compound	symmetry	case	functional	result
CaThGe3	Pmma	-	r2SCAN	volume per atom 24.4 Å^3/atom
NC-Si(NH)-O-Si-NH2 dimer model with −1% imposed strain	-	-	VASP (PBE, initial state)	N 1s BE shift -0.01 eV; ΔEB(Si 2p) of the left atom 0.78 eV
(111) surface of palladium strained by +1.5% and held at 180 °C	-	-	VASP (RPBE)	εd -1.49 eV; minimum site-exchange energy with the second layer 0.00 eV; atop M–CO stretch frequency 445 cm^-1; desorption temperature 512 K
CaZn2As2	P-3m1	gap: HSE06, wavelength: 589, thickness: 500	an independent-particle absorption spectrum (r2SCAN+rVV10, shifted to HSE06's gap)	theoretical blueshift of the optical absorption onset from the electronic band gap 0.72 eV; 589 nm refractive index 3.75; birefringence value (Δn) at λ = 589 nm 0.026
Na3AlTe3	C2/c	-	HSE06	theoretical band gap 2.87 eV
Mg2NbIr3Sb3	Imm2	-	r2SCAN	volume per atom 20.1 Å^3/atom
AlSi5As8	P-42m	-	r2SCAN	theoretical band gap 0.00 eV
AlSbO4 (aluminum antimonate)	P2/c	-	r2SCAN+rVV10	volumetric mass density 5.93 g cm⁻³; energy of cohesion 5.37 eV atom⁻¹